Computed values

r²SCAN predicts that hcp Si in P63/mmc (remark: doubtful: it includes the strain energy of another functional's geometry) has an energy relative to the Pm-3m structure of 230.8 meV/atom.
r2SCAN+SOC gives uranium monoarsenide in Fm$\bar{3}$m (remark: doubtful: it includes the strain energy of another functional's geometry) an energy relative to the Pm-3m structure of -155.8 meV/atom.
PET-OMAD-S (machine-learned potential) predicts that CdAg3 in C2/m has an energy relative to the Pm-3m structure of 12.49 meV/atom.
WC predicts that cubic SrHfO3 in Pm-3m (started as Pmmm) has an energy relative to the Pm-3m structure of 0.00 meV/atom.